Simulation summary

Nb₃WC₄ (No. 42) by DFT (LDA) => density of states within about 0.4 eV of the Fermi level 0.618 states/eV per atom
TaTi₂C₂Si (No. 164), Si_C× (next to 3 Ta and 3 Ti), supercell size: 48 atoms by hybrid DFT (HSE06) => density of states within about 0.4 eV of the Fermi level 0.213 states/eV per atom
FeCoNi3 (P3m1) by hybrid DFT (HSE06) => density of states within about 0.4 eV of the Fermi level 0.467 states/eV per atom, spin polarisation near the Fermi level -53.30 %, largest spin moment on one atom 3.183 μB
Ti3Ir (Fm-3m), neutral Ir vacancy, 32-atom cell by hybrid DFT (HSE06) => density of states within about 0.4 eV of the Fermi level 0.916 states/eV per atom
Ca₂ZnNAs (No. 123) by r2SCAN+SOC => density of states within about 0.4 eV of the Fermi level 0.090 states/eV per atom
LaPdPt3Al3 (P2/m) by DFT (PBEsol) => density of states within about 0.4 eV of the Fermi level 0.388 states/eV per atom, energy of mixing from LaPt4Al3 and LaPd4Al3 in the R-3m structure 22.17 meV/atom
Zr2Ta2WC5 (Cm), Hf substituting for Zr (site 2 of 2), 1 in 6 by MS0 => density of states within about 0.4 eV of the Fermi level 0.281 states/eV per atom
Hf3CP (Cmcm), B substituting for C, 1 in 6 by DFT (r2SCAN) => density of states within about 0.4 eV of the Fermi level 0.370 states/eV per atom
PtAlIn₃Ga (No. 24) by DFT (r2SCAN) => density of states within about 0.4 eV of the Fermi level 0.301 states/eV per atom, shear modulus (Hill average) 25.12 GPa, Young's modulus (Hill average) 67.81 GPa, energy of mixing from PtAl4Ga and PtIn4Ga in the P4/mmm structure 39.30 meV/atom, Poisson's ratio (Hill average) 0.349, longitudinal speed of sound in a polycrystal 3.659 km/s
MnIr3 (I4/mmm), neutral B interstitial, 32-atom cell by DFT (PBEsol) => density of states within about 0.4 eV of the Fermi level 0.894 states/eV per atom, spin polarisation near the Fermi level -1.20 %, net spin moment of the cell 0.452 μB, largest spin moment on one atom 2.336 μB
ZrCuAl2 (C2/m), neutral Zr vacancy (20-fold site), 36-atom cell by DFT (LDA) => density of states within about 0.4 eV of the Fermi level 0.377 states/eV per atom
Mo₂Ga₂C (No. 194), Al_Mo, x_Al = 25% by DFT (LDA) => density of states within about 0.4 eV of the Fermi level 0.404 states/eV per atom